Crystal & System & Method & Remark & Formation energy for a defect charge of +2 [eV] & Formation energy for a defect charge of +1 [eV] & Formation energy for a defect charge of 0 [eV] \\
\hline
missing O atom near the interface of a SiO$_{2}$ film on GaN(1$\bar{1}$00) & in a-SiO$_{2}$, 2.2 Å from interface 2, site bonded to 2 Si, E$_{F}$ at the GaN VBM, referenced to molecular O$_{2}$ & DFT-r2SCAN & one site in one model; not checked against measurements & 4.29 & 4.62 & 5.11 \\